Simulation summary

wurtzite Zn0.67Mg0.33O with Sr on 16.7% of the cation sites, stress-free, one quasi-random Zn24Mg16Sr8O48 cell | r2SCAN+rVV10 | mean Z*⊥(Zn), perpendicular to c: 1.99 e | average Born effective charge of Zn, ∥ c: 2.03 e | mean Z*⊥(Mg), perpendicular to c: 1.88 e | average Born effective charge of Mg, ∥ c: 1.97 e | mean Z*⊥(Sr), perpendicular to c: 2.34 e | average Born effective charge of Sr, ∥ c: 2.37 e